DFT results

When CsNO3 in Pmmn (+2% biaxial strain in the (100) plane) is calculated with SOGGA (remark: without LO-TO splitting), the top optical phonon is 1423 cm-1.
When BaSrCu₂Ga₂ in P3̄m1, no. 164 (same cell size and shape as BaSrPd₂Ga₂) is calculated with r2SCAN, the mean distance to the nearest neighbour is 2.827 Å and the mean distance from the Cu site to its 3 nearest neighbours is 2.520 Å.
We ran rVV10 on vanadium(IV) telluride (VTe₂) in P3̄m1, no. 164 ([11̄00], [0001] shear strain component = +3.6%) and found that its net moment is 0.39 μB/atom.
When L21 MnCo₂Si ((110) in-plane biaxial strain of +1.5%) is calculated with MACE-MPA-0 (machine-learned potential), the energy relative to the unstrained cell is 6.005 meV/atom and the mean in-plane stress, positive in tension is 5.584 GPa.
When MoRh₃Ga₂ in P4/mmm, no. 123 is calculated with PBEsol, the elastic constant C33 is 285.7 GPa, the elastic constant C44 is 129.6 GPa, the Poisson's ratio (Hill average) is 0.317, the longitudinal speed of sound in a polycrystal is 5.824 km/s, the transverse speed of sound in a polycrystal is 3.012 km/s and the elastic Debye temperature is 419.7 K.
We ran HSE06 on Ti₃TaGe₂ in P3̄m1, no. 164 and found that its elastic constant C33 is 271.7 GPa, its elastic constant C44 is 72.43 GPa, its Poisson's ratio (Hill average) is 0.291, its longitudinal speed of sound in a polycrystal is 5.630 km/s, its transverse speed of sound in a polycrystal is 3.058 km/s and its elastic Debye temperature is 405.7 K.
When Pt₂CuAl in P4/mmm, no. 123 is calculated with r2SCAN, the resistivity times mean free path, ρλ (in the basal plane) is 24.47 10⁻¹⁶ Ω m² and the resistivity times mean free path, ρλ (along c) is 15.81 10⁻¹⁶ Ω m².
We ran HSE12s on TaNiSi in F4̄3m, no. 216 (external pressure of 15 GPa) and found that its lowest optical phonon at the zone centre (negative if imaginary) is 270.2 cm⁻¹.
When GeSiC₂ in P4̄m2, no. 115 ((001) in-plane biaxial strain of +2.4%) is calculated with HSE06, the computed band gap is 2.55 eV.
When NaGaSiO₄ in I4̄, no. 82 is calculated with MS0, the energy of formation is -2.43 eV/atom.
We ran PBEsol on MgAg₂SnSe₄ in I4̄2m, no. 121 (remark: without LO-TO splitting) and found that its top optical phonon is 274 cm-1.
When LiBaInSb2 in I-4m2 is calculated with SOGGA11 (remark: doubtful: the gap is so narrow that the bands may be crossed or inverted), the computed band gap is 0.12 eV.